anatase TiO2 with 1 La for Ti and 1 P for Ti in 16 formula units, lowest arrangement found, stress-free, space group P1 | r2SCAN+rVV10 (remark: not checked against measurements) | maximum displacement of oxygen atoms from their ideal sites 0.75 Å
rock-salt MgO with 2 Ga and 2 Li on Mg sites in a 16-formula-unit supercell, space group P4/mmm, lowest-energy configuration sampled, fully relaxed at zero pressure | r2SCAN+rVV10 (remark: not checked against measurements) | maximum displacement of oxygen atoms from their ideal sites 0.11 Å
a (111) superlattice of perovskite CaTiO3 and CaHfO3, 3 and 1 cation planes in turn, stress-free, space group P21/c | r2SCAN+rVV10 (remark: not checked against measurements) | maximum displacement of oxygen atoms from their ideal sites 0.55 Å
SrHfO<sub>3</sub> (perovskite, 8 f.u.) with In-for-Hf substitution (×2) and O vacancy (×1), min-energy config. found, stress = 0, SG Pm | r2SCAN+rVV10 (remark: not checked against measurements) | maximum displacement of oxygen atoms from their ideal sites 0.59 Å